First-principles data

Within HSEsol, Be3Cd3SeTe5 (P3m1) is found to have a calculated smallest direct gap of 1.482 eV and a hole mass (harmonic mean over directions) of 0.381 m_e.
C6H4BrNO2 (P1) (at 2 GPa) was studied in PBE0, where its calculated smallest direct gap equals 4.888 eV.
Within r²SCANh+SOC, GeH2Br2 (C2/m) is found to have a calculated smallest direct gap of 3.485 eV.
Within QSGW, Ge1 O4 Si1 (I41md) ((001) in-plane biaxial strain of -3%) is found to have a calculated smallest direct gap of 7.705 eV.
Al2 Ca1 Mg1 O5 (Cm) was studied in sX-LDA, where its calculated smallest direct gap equals 4.458 eV and its median energy of the optical transitions equals 11.86 eV.
Ge1 N8 Si4 Sn1 (Pm) (-1% uniaxial strain parallel to [100]) was studied in HSE06@PBE, where its calculated smallest direct gap equals 4.387 eV.
Within r2SCAN meta-GGA, As5 B6 N1 (Pmm2) is found to have a calculated smallest direct gap of 0.592 eV.
Mo1 Se4 Te2 W2 (P3m1) ((0001) in-plane biaxial strain of +0.75%) was studied in HSE06+D3, where its calculated smallest direct gap equals 1.284 eV, its hole mass (harmonic mean over directions) equals 0.806 m_e, its energy relative to the unstrained cell equals 1.577 meV/atom and its mean in-plane stress, positive in tension equals 1.576 GPa.
TiCl2 (Fmm2) (+0.5% biaxial strain in the (010) plane) was studied in DD-RSH-CAM, where its calculated smallest direct gap equals 1.511 eV.
O1 Pt1 S2 Sr1 (Cmcm) was studied in rMS-RPBEl, where its calculated smallest direct gap equals 0.743 eV.
Mg3 Pb4 S7 (R-3m) was studied in HSE06 hybrid DFT, where its calculated smallest direct gap equals 1.359 eV.
Cl2 Hg1 N1 O3 Tl1 (P63/mmc) was studied in HSE06 hybrid DFT, where its calculated smallest direct gap equals 4.964 eV.
Hg7 Mg1 Te8 (I-42m) was studied in r²SCAN0, where its calculated smallest direct gap equals 0.896 eV.
Ba5 Bi2 O1 Se1 (P4/mmm) was studied in AM05, where its calculated smallest direct gap equals 0.752 eV.
Within DD-RSH-CAM, C28H16N2 (C2/c) (at 3 GPa) is found to have a calculated smallest direct gap of 2.960 eV.
B4 P5 Sc1 (I-4) was studied in DD-RSH-CAM, where its calculated smallest direct gap equals 2.283 eV.